Simulation summary

1. (0001) hexagonal MgAg3 surface (No. 194), 4.7 Å film: PET-OMat-S (machine-learned potential) surface energy σ 0.75 J/m2
2. BaAg2BiAs (P4/nmm), (100) surface, 9.4 Å film: DFT (PBEsol) surface energy σ 0.65 J/m2
3. (001) tetragonal ThPt2 surface (No. 139), 7.2 Å film: DFT-LDA (remark: doubtful: it includes the strain energy of another functional's geometry) surface energy σ 1.30 J/m2
4. (100) tetragonal Sc2AgGa2 surface (No. 127), 13.4 Å film: hybrid DFT (HSE06) (remark: doubtful: it includes the strain energy of another functional's geometry) surface energy σ 1.58 J/m2
5. (010) monoclinic Ca2Pt2GaSn3 surface (No. 8), 6.6 Å film: DFT (PBEsol) surface energy σ 1.01 J/m2
6. (100) tetragonal Y5SnS4 surface (No. 87), 13.3 Å film: DFT (PBEsol) surface energy σ 0.86 J/m2
7. (100) monoclinic Zr2Ta3Ge4 surface (No. 14), 13.0 Å film: MS-PBEl (remark: doubtful: it includes the strain energy of another functional's geometry) surface energy σ 1.72 J/m2
8. YWC2 (Pnma), (110) surface, 7.2 Å film: DFT (r2SCAN) surface energy σ 2.45 J/m2
9. (100) orthorhombic Ta2SnSe4 surface (No. 44), 3.4 Å film: hybrid DFT (HSE06) (remark: doubtful: it includes the strain energy of another functional's geometry) surface energy σ 0.81 J/m2
10. InGa2Al2P5 (I-4m2), (100) surface, 5.9 Å film: PET-OMAD-S (machine-learned potential) surface energy σ 0.93 J/m2
11. (100) tetragonal In5PAs4 surface (No. 139), 6.0 Å film: hybrid DFT (HSE06) (remark: doubtful: it includes the strain energy of another functional's geometry) surface energy σ 0.70 J/m2
12. (10-11) rhombohedral Ag2Al3 surface (No. 166), 5.1 Å film: DFT (r2SCAN) surface energy σ 0.94 J/m2
13. SrSnS3 (R-3), (11-20) surface, 10.2 Å film: DFT (PBEsol) surface energy σ 0.39 J/m2
14. UBiTe (P4/nmm), (100) surface, 10.9 Å film: SevenNet-0 (machine-learned potential) surface energy σ 0.40 J/m2
15. (110) tetragonal Rh2NiAl3 surface (No. 123), 6.3 Å film: DFT (PBEsol) surface energy σ 1.93 J/m2
16. (11-20) rhombohedral La2PAs surface (No. 166), 4.3 Å film: vdW-DF-C09 (remark: doubtful: it includes the strain energy of another functional's geometry) surface energy σ 1.19 J/m2